First-principles data

r2SCAN predicts that a S dopant on a Cl site (site 3 of 3) in a sheet of VNICl$_3$ (16.7% S substitution) (remark: doubtful) has a total spin moment m$_s$ of the cell of 0.500 μ_B and a largest on-site spin moment of 0.138 μ_B.
WC predicts that a neutral Ca-on-Zr antisite in CaZrF$_6$ (space group No. 67) (32-atom supercell) has a total spin moment m$_s$ of the cell of 2 μ_B.
TM gives Si substituting for P in SnP2O6F2 (space group P-3) (1 in 6) a total spin moment m$_s$ of the cell of 1 μ_B and a largest on-site spin moment of 0.247 μ_B.
HLE16 gives a Co dopant on a Pd site in Fr$_2$PdBr$_6$ (space group No. 225) (1/4 substitution) a total spin moment m$_s$ of the cell of 1.014 μ_B.
r2SCAN+D3(BJ)-ATM gives a Hf dopant on a Mg site in double perovskite MgLa$_2$GeO$_6$ (1/4 substitution) (remark: doubtful: the moment doesn't fit the electron count, so bands are partly filled on this k-mesh) a total spin moment m$_s$ of the cell of 1.852 μ_B and a largest on-site spin moment of 0.343 μ_B.
MGGAC gives Pd substituting for Sb (5-fold site) in stibnite Sb2S3 (space group Pnma) (1 in 16) a total spin moment m$_s$ of the cell of 1.012 μ_B and a largest on-site spin moment of 0.422 μ_B.
vdW-DF gives P substituting for O (site 1 of 3) in Ba2Hf3O8 (space group C2/m) (1 in 16) a total spin moment m$_s$ of the cell of 1 μ_B and a largest on-site spin moment of 0.576 μ_B.
LDA predicts that a neutral B vacancy in Al$_2$GaB$_3$N$_6$ (space group No. 157) (36-atom supercell) has a total spin moment m$_s$ of the cell of 1.074 μ_B and a largest on-site spin moment of 0.235 μ_B.
r2SCAN predicts that an Ir dopant on a Mg site in antifluorite Mg$_2$Ge (space group No. 225) (1/32 substitution) (remark: doubtful: the moment doesn't fit the electron count, so bands are partly filled on this k-mesh) has a total spin moment m$_s$ of the cell of 1.889 μ_B and a largest on-site spin moment of 0.746 μ_B.
AM05 predicts that a N dopant on an O site (4-fold site) in ordered Zr$_{0.75}$Ti$_{0.25}$O$_2$ (space group No. 215) (12.5% N substitution) has a total spin moment m$_s$ of the cell of 1 μ_B and a largest on-site spin moment of 0.505 μ_B.
PBEsol gives an O dopant on a F site in CsInF$_3$ (space group No. 148) (1/18 substitution) (remark: doubtful) a total spin moment m$_s$ of the cell of 0.125 μ_B and a largest on-site spin moment of 0.023 μ_B.
PBEsol predicts that Ti substituting for Sc in ScCuZrSe4 (space group Imma) (1 in 4) (remark: doubtful) has a total spin moment m$_s$ of the cell of 0.296 μ_B and a largest on-site spin moment of 0.088 μ_B.
HISS gives Fe substituting for Bi in La7Bi2SbN2 (space group I4/mmm) (1 in 4) a total spin moment m$_s$ of the cell of 2.941 μ_B and a largest on-site spin moment of 3.228 μ_B.
rev-vdW-DF2 predicts that a Na dopant on a Mg site in MgCN$_2$ (space group No. 166) (1/16 substitution) (remark: doubtful) has a total spin moment m$_s$ of the cell of 0.498 μ_B and a largest on-site spin moment of 0.016 μ_B.
PBEsol gives an Au dopant on a Si site (6-fold site) in BaSi$_4$O$_9$ (space group No. 188) (1/8 substitution) a total spin moment m$_s$ of the cell of 1 μ_B and a largest on-site spin moment of 0.385 μ_B.
PBEsol predicts that a neutral Al vacancy (site 1 of 2) in LaFeAl2O6 (space group R3) (40-atom cell) (remark: not the ground state; doubtful: the moment doesn't fit the electron count, so bands are partly filled on this k-mesh) has a total spin moment m$_s$ of the cell of 15.43 μ_B and a largest on-site spin moment of 3.311 μ_B.
SOGGA predicts that a Be dopant on a Fe site in L12 Fe$_3$Ge (1/24 substitution) (remark: doubtful) has a total spin moment m$_s$ of the cell of 49.47 μ_B.
LDA gives a Li dopant on a W site in 2H-WS$_2$ (1/8 substitution) (remark: doubtful) a total spin moment m$_s$ of the cell of 0.159 μ_B and a largest on-site spin moment of 0.020 μ_B.
r2SCAN gives a Fe dopant on a Mn site in Mn$_2$SCl$_2$ (space group No. 12) (1/12 substitution) a total spin moment m$_s$ of the cell of 1 μ_B and a largest on-site spin moment of 4.464 μ_B.
r2SCAN gives a Se dopant on a F site in LaSF (space group No. 187) (1/18 substitution) a total spin moment m$_s$ of the cell of 1 μ_B and a largest on-site spin moment of 0.338 μ_B.
HSE06+D3(BJ) gives a neutral Bi-on-Se antisite (next to 6 Sb) in BiSb$_5$Se$_3$Te$_6$ (space group No. 156) (45-atom supercell) (remark: doubtful) a total spin moment m$_s$ of the cell of 0.500 μ_B and a largest on-site spin moment of 0.080 μ_B.
r2SCAN+D3(BJ) gives MoPt$_7$N$_{16}$ (space group No. 2) (well-separated dopants) (remark: doubtful: the moment doesn't fit the electron count, so bands are partly filled on this k-mesh) a total spin moment m$_s$ of the cell of 4.6 μ_B and a largest on-site spin moment of 1.546 μ_B.
r2SCAN+rVV10 gives a Bi dopant on a Se site (site 6 of 7) in W$_3$MoSSe$_7$ (space group No. 6) (1/14 substitution) (remark: doubtful: the moment doesn't fit the electron count, so bands are partly filled on this k-mesh) a total spin moment m$_s$ of the cell of 0.885 μ_B and a largest on-site spin moment of 0.138 μ_B.
r2SCAN gives Pt substituting for Fe in Hf3Fe2Cu (space group P4/mmm) (1 in 8) (remark: doubtful) a total spin moment m$_s$ of the cell of 2.07 μ_B and a largest on-site spin moment of 1.340 μ_B.
PBEsol+D3(BJ) gives a neutral In vacancy (next to 1 N) in In$_3$GaN$_2$As$_2$ (space group No. 8) (48-atom supercell) (remark: doubtful) a total spin moment m$_s$ of the cell of 0.249 μ_B and a largest on-site spin moment of 0.071 μ_B.
PBEsol predicts that a vanadium dopant on a Mo site (site 2 of 3) in WMo$_3$S$_2$Se$_6$ (space group No. 6) (1/6 substitution) (remark: doubtful: the moment doesn't fit the electron count, so bands are partly filled on this k-mesh) has a total spin moment m$_s$ of the cell of 0.656 μ_B and a largest on-site spin moment of 0.354 μ_B.
PBEsol gives a neutral Ni vacancy in β-UNiO$_4$ (24-atom supercell) a total spin moment m$_s$ of the cell of 3.999 μ_B and a largest on-site spin moment of 1.044 μ_B.
r2SCAN gives a Ba dopant on a La site (4-fold site) in La$_3$O$_4$At (space group No. 123) (1/12 substitution) a total spin moment m$_s$ of the cell of 1 μ_B and a largest on-site spin moment of 0.136 μ_B.
PBEsol+D3(BJ) predicts that a neutral Sn vacancy in MgSnZn$_2$O$_4$ (space group No. 25) (32-atom supercell) (remark: doubtful) has a total spin moment m$_s$ of the cell of 0.336 μ_B and a largest on-site spin moment of 0.070 μ_B.
SOGGA11 gives a neutral Ga-on-Sb antisite (site 1 of 4) in Ga$_2$AlSb$_3$ (space group No. 25) (24-atom supercell) (remark: doubtful) a total spin moment m$_s$ of the cell of 0.264 μ_B and a largest on-site spin moment of 0.032 μ_B.
r2SCAN+D3(BJ)-ATM gives a Ge dopant on an Al site (site 3 of 3) in In$_4$GaAl$_3$P$_8$ (space group No. 6) (1/6 substitution) (remark: doubtful: the moment doesn't fit the electron count, so bands are partly filled on this k-mesh) a total spin moment m$_s$ of the cell of 0.556 μ_B and a largest on-site spin moment of 0.097 μ_B.
LDA gives an As dopant on a S site (site 2 of 3) in NaAlP$_2$S$_6$ (space group No. 43) (1/24 substitution) a total spin moment m$_s$ of the cell of 1 μ_B and a largest on-site spin moment of 0.755 μ_B.